{"compound": "aqueous species WO3(C2H4NO2)2²⁻", "system": "distorted octahedral, singlet, ligand bound by 2 amine N and 1 carboxyl O; ligand, in any protonation state: glycinate", "method": "ωB97M-V/SMD//B3LYP-D4 with no outer waters", "Wiberg bond order of the W–O(carboxyl) bond": 0.33, "minimum W–N(amine) Wiberg bond order": 0.26, "maximum Wiberg bond index between W and ligand amine N": 0.30, "smallest W–O Wiberg index among the oxo groups": 1.43, "W–O(oxo) Wiberg bond order (max.)": 1.46}